First-principles data

Q: What does PBEsol give for strontium zirconium selenide in P6_3/mmc, hexagonal?
A: The formation energy from the elements is -1.49 eV atom⁻¹.

Task: estimate the revPBE result for Ba2Br2CoS2 in I4/mmm, tetragonal (ferromagnetic configuration).
Answer: formation energy from the elements -1.48 eV atom⁻¹